DFT results

- Pd_Se point defect in suspended monolayer 2H-WSe$_{2}$: HSE06 hybrid DFT (remark: a charge is only barely stable) lowest-energy charge state for a mid-gap Fermi level 0.00 e, highest stable charge state 0.00 e, minimum stable charge state -1 e